Computed values

Compound, Symmetry, Method, Remark, Result
Mo₄Cr₃, "I4/mmm, no. 139", "r2SCAN, for its lowest face", -, specific surface energy 2.48 J/m2; work function Φ 3.91 eV
La2NiPt, Amm2, "r2SCAN, for its lowest face", -, specific surface energy 0.73 J/m2; work function Φ 2.38 eV
Ni2MnGa, I4/mmm, "r2SCAN, for its lowest face", -, specific surface energy 1.68 J/m2; work function Φ 4.69 eV
TiTaSbO₆, "P1̄, no. 2", "r2SCAN+U, for its lowest face", -, specific surface energy 0.52 J/m2; surface IP 6.24 eV
GdNiAl₂, "Cmcm, no. 63", "r2SCAN, for its lowest face", -, specific surface energy 1.32 J/m2; work function Φ 2.72 eV
SmBi₂O₄Cl, "P4/mmm, no. 123", "r2SCAN, for its lowest face", 4f levels left out, specific surface energy 0.38 J/m2; surface IP 6.95 eV
Ti₂NbC₂, "C2/m, no. 12", "r2SCAN, for its lowest face", -, specific surface energy 1.93 J/m2; work function Φ 3.91 eV
Y₅P₄S, "I4/m, no. 87", "r2SCAN+rVV10, for its lowest face", -, specific surface energy 0.96 J/m2; work function Φ 3.33 eV
YHf2N3, P-3m1, "r2SCAN, for its lowest face", -, specific surface energy 1.54 J/m2; work function Φ 1.77 eV
Th3P4-type Th₃As₄, -, "r2SCAN+rVV10, for its lowest face", -, specific surface energy 1.38 J/m2
dinickel boride, "I4/mcm, no. 140", "r2SCAN, for its lowest face", -, specific surface energy 2.41 J/m2; work function Φ 5.23 eV
Sc₅HfN₄, "C2/m, no. 12", "r2SCAN+rVV10, for its lowest face", -, specific surface energy 1.41 J/m2; work function Φ 2.72 eV
NiIrO₄, "Cmmm, no. 65", "r2SCAN, for its lowest face", -, specific surface energy 0.77 J/m2; work function Φ 6.83 eV
scandium fluoride, "P6/mmm, no. 191", "r2SCAN+rVV10, for its lowest face", -, specific surface energy 0.39 J/m2; surface IP 10.47 eV
Mn₂Ni, "Immm, no. 71", "r2SCAN+rVV10, for its lowest face", -, specific surface energy 1.75 J/m2; work function Φ 3.62 eV
Hf3GeO8, I-42m, "r2SCAN+rVV10, for its lowest face", -, specific surface energy 1.64 J/m2
Nb₅Se₂S₂, "C2/m, no. 12", "r2SCAN+rVV10, for its lowest face", -, specific surface energy 0.99 J/m2; work function Φ 3.64 eV
Hf₄GaN₂, "Cmcm, no. 63", "r2SCAN, for its lowest face", -, specific surface energy 1.73 J/m2; work function Φ 3.75 eV
Ta₅W₄, "I4/mmm, no. 139", "r2SCAN, for its lowest face", -, specific surface energy 2.92 J/m2; work function Φ 4.87 eV
Ti₂GaC MAX phase, -, "r2SCAN, for its lowest face", -, specific surface energy 2.01 J/m2; work function Φ 3.96 eV
RbSr₃Pt₈, "R3m, no. 160", "r2SCAN, for its lowest face", -, specific surface energy 0.80 J/m2; work function Φ 2.26 eV
L12 Fe₃Ge, -, "r2SCAN, for its lowest face", -, specific surface energy 1.79 J/m2; work function Φ 4.65 eV
ordered CuTe₀.₂₅S₀.₇₅, "Pmn2₁, no. 31", "r2SCAN+rVV10, for its lowest face", -, specific surface energy 0.56 J/m2; work function Φ 5.75 eV
TiGeSb, "P4/nmm, no. 129", "r2SCAN+rVV10, for its lowest face", -, specific surface energy 1.12 J/m2; work function Φ 4.77 eV